Computed values

Calculations on an atomically thin sheet of Bi2OS2 [P4/nmm] (2L) with r2SCAN+rVV10 yield an ionization energy of 5.1 eV.
Calculations on a (010)-oriented Zn2CdHg3Te6 surface [Cm] (13.4 Å thin film) with LDA yield an ionization energy of 5.2 eV.
Calculations on a (11-20)-oriented lanthanum yttrium oxide surface [P-3m1] (3.8 Å thin film) with PBEsol yield an ionization energy of 4.4 eV.
With HSE06@PBE, we obtain for a (11-20)-oriented Ga2AlP2As surface [P3m1] (5.9 Å thin film) an ionization energy of 5.8 eV.
Calculations on a (11-20)-oriented ordered In0.2Ga0.4Al0.4Sb surface [R3m] (8.9 Å thin film) with r2SCAN yield an ionization energy of 4.9 eV.
With PBEsol, we obtain for a (0001)-oriented lithium bismuthide surface [P6_3/mmc] (12.7 Å thin film) an ionization energy of 3.0 eV. In the lab, Li3Bi (Fm-3m) shows an ionisation energy of 3.6 eV (photoemissive threshold).
Calculations on a (001)-oriented scheelite zirconium germanate surface (7.9 Å thin film) with HSE06@PBE yield an ionization energy of 8.8 eV.
With WC, we obtain for a (110)-oriented CsKSe surface [F-43m] (8.5 Å thin film) an ionization energy of 3.2 eV.
With LDA, we obtain for a sheet of Tl2O [R-3m] (2 layers) an ionization energy of 5.0 eV.
With LAK, we obtain for an atomically thin sheet of MgSn3O4 [Amm2] (2L) (remark: doubtful) an ionization energy of 5.2 eV.
Calculations on a (100)-oriented hafnia surface [Pca2_1] (5.2 Å thin film) with PBE yield an ionization energy of 7.2 eV.
Calculations on a (001)-oriented Ga2Al2GeO8 surface [C2/m] (22.9 Å thin film) with HSE06@PBE yield an ionization energy of 8.0 eV.
With PBE+D3(BJ), we obtain for a sheet of MnBi2Se2Te2 [R-3m] (1 layer) an ionization energy of 4.7 eV.
Calculations on a (11-20)-oriented Ga2AlPAs2 surface [P3m1] (5.9 Å thin film) with HSE06@PBE yield an ionization energy of 5.6 eV.
Calculations on a (110)-oriented zirconium silicate surface [I4_1/amd] (7.1 Å thin film) with PBE0@PBE yield an ionization energy of 9.4 eV.
Calculations on a (001)-oriented alpha-LiFeO2-type lithium indium oxide surface (9.3 Å thin film) with PBE yield an ionization energy of 5.2 eV.